Calculated properties

Formula, Case, Theory, Valence band maximum below the vacuum level [eV]
2H-tungsten telluride, "two-dimensional crystal, 3 layers", r²SCAN+rVV10, 4.83